Simulation summary

intermetallic Mg5Sc6Al (space group Cmmm) | DFT-r2SCAN | lattice constant a: 5.022 Å | lattice constant b: 15.10 Å | lattice constant c: 7.111 Å